DFT results

We ran DFT (r2SCAN) on tetragonal Cs2AgCl in P4/mmm, #123 and found that its low-frequency dielectric constant is 8.8.
We ran r²SCAN+rVV10 on monoclinic RhTeCl in C2/m, #12 and found that its low-frequency dielectric constant is 13.3.
We ran DFT (r2SCAN) on rhombohedral Cs2Nb3TcO12 in R3m, #160 and found that its low-frequency dielectric constant is 57.6.
We ran DFT (r2SCAN) on delafossite YCuO2 in R-3m and found that its low-frequency dielectric constant is 10.3.